DFT results

Q: What does DFT-PBEsol give for a nanosheet of GeP (-1% in-plane biaxial strain)?
A: The computed band gap is 1.60 eV.

Task: estimate the AM05 result for ordered Zr0.25Ti0.75O2 in Pm (-2% [100] uniaxial strain).
Answer: computed band gap 2.99 eV

Task: estimate the GW (G₀W₀@LDA) result for GeSnO3 in Amm2.
Answer: computed band gap 2.44 eV

Q: What does hybrid DFT (HSE06) give for AlIn2ScO6 in R3 (under biaxial strain of +2.4% in the (0001) plane)?
A: The computed band gap is 4.17 eV.